Computed values

| Compound | System | Method | Remark | Shortest bond length Ru-Al [Å] | Longest bond length Ru-Al [Å] | Shortest bond length Ru-Ru [Å] | Longest bond length Ru-Ru [Å] | Shortest bond length Ru-Cl (to the adsorbate) [Å] | Longest bond length Ru-Cl (to the adsorbate) [Å] |
|---|---|---|---|---|---|---|---|---|---|
| bare, unpassivated (110) RuAl | surface Ru atom (bonded to 6 Al and 4 Ru, and to 2 Cl of the adsorbate; 0.1 Å above the adsorbate-free surface's top heavy atom) beside reacted Si2Cl6 (split into Cl3Si2 (on Ru) and 3 × Cl (on Al and Ru)), surface coverage 1.00 nm⁻² | r²SCAN+rVV10 | other products may be lower | 2.62 | 2.66 | 2.91 | 3.06 | 2.45 | 2.47 |